P substituting for Si paired with Ti substituting for Si in β-Si3N4 in P6_3/m (charge state 0, total spin 1/2, approximate point group C1) was studied in hybrid DFT (HSE06), where its sum of N atomic spin populations equals 0.10 electrons, its sum of P atomic spin populations equals 0.01 electrons, its sum of Si atomic spin populations equals 0.06 electrons and its sum of Ti atomic spin populations equals 0.83 electrons.